DFT results

rev-vdW-DF2 predicts that CH2CH2CCCHCHC* on Ir(211) has a nearest-neighbour C_ads–Ir_surf distance of 1.99 angstrom and a maximum C–C bond distance in the adsorbate of 1.53 angstrom.